Simulation summary

Within GGA-PBEsol, tetragonal HfTi₃Zn₄ (space group I4/mmm, no. 139) is found to have a calculated VBM–CBM gap of 0.0 eV.